Mo 4-mer on clean Si(100) reconstructed p(2×2) with buckled dimers, minimum-energy configuration found, non-reacted with the surface
functional: HSE06+D3(BJ)//r²SCAN+rVV10
remark: the same calculation in r2SCAN+rVV10 missed its lab check; an atom lies within the surface; the intact adatom is only metastable; a much lower form may have been missed; rests on an intact structure that is metastable against reacting with the surface; the program warned about an electronic state; the flat form isn't level
energy released per atom when isolated adatoms aggregate into the cluster (positive if exothermic): 0.88 eV

4-atom Mn cluster on α-cristobalite SiO2(101) at 4.9 F nm⁻², minimum-energy configuration found, non-reacted with the surface
functional: HSE06+D3(BJ)//r²SCAN+rVV10
remark: the same calculation in r2SCAN+rVV10 missed its lab check; rests on an intact structure that is metastable against reacting with the surface; the flat form isn't level
energy released per atom when isolated adatoms aggregate into the cluster (positive if exothermic): 0.54 eV
E_b/n relative to isolated gas-phase atoms (positive = bound): 0.84 eV
fragmentation energy into adsorbed clusters of 2 and 2 atoms: 2.02 eV